Within r2SCAN on HSE06 geometries, osmium replacing zirconium in m-ZrO2 (charge -1, spin 1/2, about C1 symmetry, nucleus: Zr with 7 O at 2.04 to 2.29 Å, 3.34 Å from the atom with the most spin) (remark: hardly checked against measurements for such a metal; the isotropic part lacks core polarization; in a test radical the isotropic part was over 25% off the all-electron value) is found to have a Zr-91 spin-dipolar hyperfine constant A_dip (A∥ = A_iso + 2A_dip) of -0.69 MHz.